Simulation summary

LiAlCl₄ (lithium tetrachloroaluminate) (space group I-4, #82)
functional: r²SCAN
ρ: 1.81 g/cm3
formation energy with respect to competing phases: -30 meV/atom
cohesive energy of the solid: 3.63 eV/atom

KCrSe (potassium chromium selenide) (space group P4/nmm, #129)
functional: r²SCAN
ρ: 3.80 g/cm3
formation energy with respect to competing phases: 182 meV/atom
cohesive energy of the solid: 3.04 eV/atom
total density of states (TDOS) at EF: 0.04 per eV per atom

Li₂PtN₂ (lithium platinum nitride) (space group P-3m1, #164)
functional: r2SCAN+rVV10
ρ: 8.69 g/cm3
formation energy with respect to competing phases: 283 meV/atom
cohesive energy of the solid: 3.95 eV/atom

NaTlF₄ (sodium thallium fluoride) (space group P4/mmm, #123)
functional: r2SCAN+rVV10
ρ: 6.61 g/cm3
formation energy with respect to competing phases: -16 meV/atom
cohesive energy of the solid: 3.59 eV/atom

RbSrBiO₃ (rubidium strontium bismuth oxide) (space group P-3, #147)
functional: r²SCAN
ρ: 5.74 g/cm3
formation energy with respect to competing phases: 30 meV/atom
cohesive energy of the solid: 4.19 eV/atom

YCuO₂ (yttrium copper oxide) (space group P4/nmm, #129)
functional: r²SCAN
ρ: 6.13 g/cm3
formation energy with respect to competing phases: 444 meV/atom
cohesive energy of the solid: 5.59 eV/atom

Na2PdP2S6 (space group C2/m)
functional: r2SCAN+rVV10
ρ: 2.78 g/cm3
formation energy with respect to competing phases: 52 meV/atom
cohesive energy of the solid: 3.60 eV/atom

KMo₂S₄ (potassium molybdenum sulfide) (space group P-1, #2)
functional: r²SCAN
ρ: 3.99 g/cm3
formation energy with respect to competing phases: -34 meV/atom
cohesive energy of the solid: 4.49 eV/atom

MoTeO₅ (space group Ima2, #46)
functional: r2SCAN+rVV10
ρ: 4.67 g/cm3
formation energy with respect to competing phases: 63 meV/atom
cohesive energy of the solid: 4.87 eV/atom

ThAl3 (space group P63/mmc)
functional: r2SCAN+rVV10
ρ: 6.17 g/cm3
formation energy with respect to competing phases: -35 meV/atom
cohesive energy of the solid: 4.82 eV/atom
total density of states (TDOS) at EF: 0.55 per eV per atom
experiment: density 6.14 g/cm³ (hexagonal, powder, experimental density; X-ray density is identical)

LaGaAlH (lanthanum gallium aluminum hydride) (space group P3m1, #156)
functional: r²SCAN
ρ: 5.39 g/cm3
formation energy with respect to competing phases: -34 meV/atom
cohesive energy of the solid: 3.85 eV/atom
total density of states (TDOS) at EF: 0.02 per eV per atom

KNa₂VO₄ (potassium sodium vanadium oxide) (space group P2₁/m, #11)
functional: r²SCAN
ρ: 2.78 g/cm3
cohesive energy of the solid: 4.72 eV/atom

CaB₈O₆ (space group R-3m, #166)
functional: r²SCAN
ρ: 2.47 g/cm3
formation energy with respect to competing phases: 267 meV/atom
cohesive energy of the solid: 6.32 eV/atom

BiO(IO₃) (bismuth oxyiodate) (space group P2₁/c, #14)
functional: r2SCAN+rVV10
ρ: 7.48 g/cm3
formation energy with respect to competing phases: 7 meV/atom
cohesive energy of the solid: 3.42 eV/atom

TiO(OH)₂ (metatitanic acid) (space group Imm2, #44)
functional: r2SCAN+rVV10
ρ: 3.09 g/cm3
cohesive energy of the solid: 5.14 eV/atom

Ag3AuI4 (space group P-42m)
functional: r2SCAN+D4
ρ: 6.84 g/cm3
formation energy with respect to competing phases: 46 meV/atom